Crystal; Space group; Theory; Result
Hf3Ni2Au3; P-62m, no. 189; r²SCAN; "C_abs/V of a small sphere in water (400–700 nm) 16 μm²/μm³; C_abs/V of a small sphere in water (700–1350 nm) 4.4 μm²/μm³"
C14H10BrNO2; Cc, no. 9; r2SCAN+rVV10; "C44 6.5 GPa; C55 5.5 GPa; C66 10.8 GPa; C15 2.6 GPa; C25 0.7 GPa; C35 -1.2 GPa"